{"formula": "a-HfO2 with an OH site density of 6.7 sites/nm²", "case": "reaction C5H9O2* + H2O → tBuCOOH + OH* at a full inhibitor layer of pivalic acid (bound by tBuCOOH + OH* → C5H9O2* + H2O; 3.3 per nm²), supercell area of 1.19 nm²", "xc": "HSE06-D3(BJ)//r²SCAN+rVV10", "remark": "r2SCAN+rVV10 missed its lab check on layers' densities and losses; one patch of a glass that a learned potential made", "reaction energy before product desorption, relative to the separated reactants [eV]": -0.06, "ΔE, separated reactants → separated products [eV]": 0.83, "desorption energy E_des of the gas-phase product [eV]": 0.89}
{"formula": "Si0.5Ge0.5(100)-(2×1), with one Cl on each dimer atom", "case": "reaction Cl* + PH2(tBu) → PH(tBu)* + HCl (PH2(tBu) = (tert-butyl)phosphine), 1.22 nm² cell", "xc": "r²SCAN+rVV10", "remark": "not checked against measurements; one random arrangement of the alloy", "ΔE, separated reactants → separated products [eV]": 0.13}
{"formula": "clean TiN(100)", "case": "reaction C2H3O2* + H2 → AcOH + H* at a full inhibitor layer of acetic acid (bound by AcOH → C2H3O2* + ½ H2; 5.6 per nm²), supercell area of 1.78 nm²", "xc": "rev-vdW-DF2//r²SCAN+rVV10", "remark": "r2SCAN+rVV10 missed its lab check on layers' densities and losses", "reaction energy before product desorption, relative to the separated reactants [eV]": 1.06, "ΔE, separated reactants → separated products [eV]": 2.73, "desorption energy E_des of the gas-phase product [eV]": 1.67}
{"formula": "amorphous MoO3 with 4.1 OH/nm² (model of the native oxide on Mo)", "case": "reaction O-H* + HfCl4 → O-HfCl3* + HCl at a full inhibitor layer of ethanol (bound by EtOH + OH* → C2H5O* + H2O; 3.4 per nm²), less one molecule per cell,, supercell area of 1.46 nm²", "xc": "rev-vdW-DF2//r²SCAN+rVV10", "remark": "not checked against measurements; one patch of a glass that a learned potential made", "ΔE, separated reactants → separated products [eV]": 0.07}